First-principles data

Crystal  Space group  Case  Method  Remark  Result
Ti-substituted Pca2₁ HfO<sub>2</sub>, 6.25% of cation sites  -  (001) film with ε<sub>xx</sub> = ε<sub>yy</sub> = +2% in the film plane, one Hf<sub>30</sub>Ti<sub>2</sub>O<sub>64</sub> SQS supercell, homogeneous reversal via space group Pbcm, O atoms traversing the cation planes  LDA  not checked against measurements  ferroelectric switching energy barrier 151.1 meV per formula unit; energy of the switched state relative to the initial state, with the dopant sites unchanged 0.1 meV per formula unit; P<sub>s</sub> = ΔP/2 along the c axis 70.9 μC/cm2
AlN  -  point defect Co<sub>Al</sub>, charge 0, spin 2, about Cs symmetry, nucleus: Al with 4 N at 1.89 to 1.91 Å, 3.06 Å from the atom with the most spin  DD-PBE0 on HSE06 geometries  -  ²⁷Al C<sub>Q</sub> 2.80 MHz; spin density integrated over the atom's Voronoi cell 0.010 electrons
bare hexagonal La2O3(0001)  -  ordered monolayer of the amine C6H7N (R-NH2 → RNH2*, R = phenyl), 4.99 molecules per nm², 2 per cell  optB88-vdW on rev-vdW-DF2 geometries  not checked against measurements  average reaction energy per adsorbate (uncoated surface and gas as reference, negative = favourable) -1.01 eV
Al-site Ti at the commensurate RuAl(110)/TaN(0001) heterointerface, with TaN in the WC structure type and Ta-terminated  -  A = 1.51 nm² per solute, coincidence lattice of 6:10 surface meshes, azimuthal rotation 24.7°, TaN strained by 1.6% and -0.5%  r²SCAN  not checked against measurements; an idealized interface, with no sites tried inside the TaN  solute binding energy at the most stable site relative to a substitutional site in bulk RuAl, negative if bound 0.03 eV
reaction H2* + O* → OH* + H* on Si-terminated Mo3Si(110) precovered with 14.8 Si per nm²  -  A = 1.35 nm²  r2SCAN+rVV10//rev-vdW-DF2  the same calculation in rev-vdW-DF2 missed its lab check on clean surfaces' barriers; the layer has a lower arrangement that the search missed; the barrier may be too high, as the path starts above the reactants' lowest state; the surface itself rearranges; a lower path, on which other bonds change too, may exist; it binds differently on the clean surface  change in apparent activation energy relative to the clean surface, both measured from the gas phase 0.76 eV
hexagonal Ti<sub>2</sub>AlC  P6<sub>3</sub>/mmc  Zn diffusing by the vacancy mechanism, Al-site substitutional–vacancy pair, vacancy also on the Al site  optB86b-vdW on r2SCAN geometries  the same calculation in r2SCAN missed its lab check  Q at fixed vacancy concentration 0.75 eV
InMe3 adsorbed on bare amorphous Al2O3  -  molecular adsorbate, areal density 0.90 nm⁻²  r2SCAN+rVV10  partly dissociated, with a bond stretched by over 18%; one small patch, and a learned potential made the glass; at best metastable, as a reacted form is lower in r2SCAN+rVV10  shortest In-O bond length between adsorbate and surface 2.19 Å; shortest C-Al bond length between adsorbate and surface 2.02 Å; maximum change in In–C bond length upon adsorption 0.549 Å
reaction Rh(MeCp)* → Rh(cyclo[C(CH2)CHCHCHCH])* + H* on Rh(100)  -  -  harmonic transition-state theory on rev-vdW-DF2  this method missed its lab check on barriers; a ligand is bound by another atom than usual; an adsorbate's ring lies on the surface, and has nearly left its metal; the barrier may be too low, as DFT didn't follow the whole path  200 °C forward rate constant, log10(k/s⁻¹) 9.2; 300 °C forward rate constant, log10(k/s⁻¹) 9.9; 400 °C forward rate constant, log10(k/s⁻¹) 10.4